Simulation summary

Compound, Space group, Functional, Remark, Magnetic moment per atom [Bohr magnetons per atom]
Na2PtBr6, Fm-3m, r²SCAN+rVV10, -, 0.0
As3NS3, "R3m, no. 160", r²SCAN+D4, -, 0.0
Mo2FeO6, "P42/mnm, no. 136", r²SCAN, -, 0.4
Cd2Ti3C2, "R-3m, no. 166", r²SCAN, -, 0.0
Cr2Co3F15, "Pnma, no. 62", r²SCAN+U, -, 0.0
InNi2Er2, "P4/mbm, no. 127", r²SCAN, 4f moments left out, 0.0
MoMgO4, "C2/m, no. 12", r²SCAN+U, -, 0.0
K2SiF6, "P-3m1, no. 164", r²SCAN, -, 0.0
LuHfTi2Ge2, P4/nmm, r²SCAN, -, 0.5
Mo2Cs3Br9, "P63/mmc, no. 194", r²SCAN+rVV10, -, 0.0
TiGdNaO4, "Ama2, no. 40", r²SCAN+U, the magnetic order is undecided, 1.0
CaTaO2N, P212121, HSE06+D3, -, 0.0
CsCu2P, R-3m, HSE06, -, 0.0
CoLiSbO4, "P21/m, no. 11", r²SCAN+U, -, 0.0
SrCu2O3, P4/mmm, r²SCAN, -, 0.1
SnMgSm, "P4/nmm, no. 129", r²SCAN, 4f moments left out, 0.3